{"formula": "TiTe2(0001) on a PbO(100) substrate", "xc": "r2SCAN+rVV10", "remark": "this method failed a lab check: work of separation", "W_sep [J/m^2]": 0.30}
{"formula": "FeSi(110) on a tetragonal HfO2(100) substrate", "xc": "r2SCAN+rVV10", "W_sep [J/m^2]": 1.56, "shortest distance across the interface [angstrom]": 1.71, "interface dipole [eV]": 2.14}
{"formula": "MoxW1−xSe2 (x = 0.5)/PtSe2 bilayer", "xc": "r2SCAN+rVV10", "binding energy E_b [meV/Å^2]": 15.94, "interlayer distance d [angstrom]": 3.491, "interface dipole [eV]": -0.056}
{"formula": "Fm-3m Co2MnSn(110) on P4mm BaTiO3(100)", "xc": "r2SCAN+rVV10 with HSE06 band edges", "remark": "this method failed a lab check: a barrier's change between two metals on one substrate", "n-SBH [eV]": 0.17, "p-SBH [eV]": 3.11}